At the GGA-PBE level, the (110) facet of tetrataenite (NiFe) (8.9 Å film) shows a magnetic moment of 1.73 μB per atom.

According to AM05, the (010) surface of orthorhombic PtSi (Pnma) (5.5 Å film) has a surface energy of 1.81 J/m².

According to GGA-PBEsol, neutral Vac_K (4-fold site) in K3TaO8 (I-42m) (24-atom cell, from the pure elements) has a formation energy of 4.03 eV.

At the GGA-PBE level, the (10-10) facet of wurtzite silicon carbide (16.0 Å film, hydrogen-capped) shows an electron affinity of 2.42 eV.

At the PBE+D3(BJ) level, the (111) facet of fluorite-type AuGa2 (3.6 Å film) (remark: doubtful: it includes the strain energy of another functional's geometry) shows a surface energy of 0.89 J/m².

At the GGA-PBEsol level, Mn2Fe2Co10NiPd (I4/mmm) shows a density of 9.463 g/cm³, a mean distance to the nearest neighbour of 2.442 Å, a lattice constant a of 4.970 Å, a lattice constant c of 13.86 Å, a mean distance from Ni to its 12 nearest neighbours of 2.483 Å and a mean distance from Pd to its 12 nearest neighbours of 2.518 Å.

At the PET-MAD-S 1.6 (machine-learned potential) level, the (110) facet of ordered Ba0.5Ca0.5Si2 (C2221) (6.5 Å film) shows a surface energy of 0.62 J/m².

At the LDA level, neutral Vac_As (site 3 of 4) in In5NAs4 (Cm) (30-atom cell, from the pure elements) (remark: doubtful: it includes the strain energy of another functional's geometry) shows a formation energy of 2.17 eV.